Experiment gives HoRh (Pm-3m) a formation enthalpy of -174 kJ/mol (298 K, high temperature calorimetry). HoRh (#221) was studied in OFR2, where its formation enthalpy equals -0.89 eV/atom.
In experiments on AgAsSe2 (phase not stated), the formation enthalpy is -54.4 kJ/mol (298 K, EMF). Within hybrid DFT (HSE06), AgAsSe2 (R-3m) is found to have a formation enthalpy of -0.07 eV/atom.
Within DFT (PBEsol), CsBa2SnS4Cl (P21/c) is found to have a formation enthalpy of -1.61 eV/atom.
As measured, Mn2Sb (P4/nmm) has a formation enthalpy of -7.8 kcal/mol (298 K). Within r2SCAN+rVV10, corrected for spin-orbit coupling, tetragonal Mn2Sb is found to have a formation enthalpy of -0.17 eV/atom.